DFT results

crystal	symmetry	case	functional	remark	formation energy per atom [eV atom⁻¹]	expt.
V₂CoNiSi₈	C2/m	-	AM05	doubtful: it includes the strain energy of another functional's geometry	-0.3	-
Nb₃VO₈	Immm	-	DFT (r2SCAN)	-	-2.9	-
CoNiGeSi	P2₁	-	WC	doubtful: it includes the strain energy of another functional's geometry	-0.4	-
CoAgAs2	P-3m1	-	DFT (PBE)	-	-0.1	-
Fe₂SSe	P4mm	-	PET-OMat-S (machine-learned potential)	doubtful: it includes the strain energy of another functional's geometry	-0.4	-
monoclinic wolframite scandium orthoniobate	-	-	DFT (PBE)	-	-3.1	-
In2GaN3	Cmc21	-	DFT (PBEsol)	doubtful: it includes the strain energy of another functional's geometry	-0.2	-
ZrFe₆SiGe₅	P6̄m2	-	DFT (LDA)	doubtful: it includes the strain energy of another functional's geometry	-0.4	-
CaEu	P6̄m2	-	DFT (r2SCAN)	-	0.0	-
φ-AgIn2	I4/mcm	-	DFT (LDA)	doubtful: it includes the strain energy of another functional's geometry	0.0	-
MgZnO₂	I4₁/amd	-	DFT (PBE)	-	-2.0	-
WMoN₂	P3m1	-	DFT (LDA)	doubtful: it includes the strain energy of another functional's geometry	-0.7	-
Ni₂PtPd₃Si₃	Amm2	-	DFT (PBE)	-	-0.5	-
MgCdZnO₃	Cmc2₁	-	DFT (r2SCAN)	doubtful: it includes the strain energy of another functional's geometry	-1.9	-
Ga₄Al₂P₅As	Cm	-	DFT (PBEsol)	-	-0.4	-
SiGe₃S₈	C2	-	DFT (PBEsol)	-	-0.4	-
SnSi₅	P3m1	-	PET-MAD-S 1.6 (machine-learned potential)	-	0.1	-
Bi₂BrI₅	Cm	-	r2SCAN+D4	doubtful: it includes the strain energy of another functional's geometry	-0.8	-
W₃Si₂Ge₄	Fmm2	-	DFT (r2SCAN)	doubtful: it includes the strain energy of another functional's geometry	0.0	-
nickel(II) chromate	C2/m	-	DFT (LDA)	-	-1.6	-
wurtzite zinc monoxide	P6₃mc	-	PBEsol+D3(BJ)	doubtful: it includes the strain energy of another functional's geometry	-1.4	formation enthalpy = -348.28 kJ/mol (298.15 K)
alpha-cristobalite SiO2	P41212	-	DFT (PBE)	doubtful: it includes the strain energy of another functional's geometry	-2.8	formation enthalpy = -216.9 kcal/mol (α-cristobalite, 298 K)
HfSi₂GeO₈	P1̄	-	DFT (r2SCAN)	doubtful: it includes the strain energy of another functional's geometry	-2.8	-
In₂SeS	P3m1	-	PET-OMat-S+D3(BJ) (machine-learned potential)	-	-0.5	-
CdHgZn₃S₅	R3m	-	PET-OMAD-S (machine-learned potential)	-	-0.6	-
Pd₃IrCo₁₂	P6̄m2	-	DFT (r2SCAN)	doubtful: it includes the strain energy of another functional's geometry	0.1	-
SnGeSe₄	I4̄	-	PET-OMat-S (machine-learned potential)	doubtful: it relaxed to a cell whose proportions differ from the given one's by over 8%	-0.3	-
diindium trisulfide	P6₁	-	DFT (PBEsol)	-	-0.6	In2S3 (I41/amd): formation enthalpy = -356 kJ/mol
W₂Mo₃S₃Se₇	Cm	2D sheet, 1-layer-thick film	DFT (r2SCAN)	doubtful: it includes the strain energy of another functional's geometry	-0.8	-
BaAl₂Si₂	Pnma	-	DFT (PBE)	-	-0.3	-
BiSb₅Se₂Te₇	Cm	2D sheet, 1-layer-thick film	SevenNet-l3i5+D3(BJ) (machine-learned potential)	-	-0.1	-
aluminum orthoniobate	Pnc2	-	MACE-MPA-0+D3(BJ) (machine-learned potential)	-	-2.9	-